Calculated properties

[PBEsol on r²SCAN+rVV10 geometries] a free-standing (100) film of 12 cation layers cut from tetragonal (P42/nmc) HfO2, indexed on a 3.6 × 3.6 × 5.2 Å cell, bare (remark: not checked against measurements): bulk energy of the parent phase with respect to monoclinic P21/c bulk = 134.8 meV per cation